Computed values

Crystal & Symmetry & Theory & Result \\
\hline
TaV2W2Si10 & I4/mmm & r²SCAN & bulk modulus 206 GPa \\
Np$_{2}$O$_{2}$BrCl & P4mm, no. 99 & r2SCAN+U & magnetisation 0.79 T \\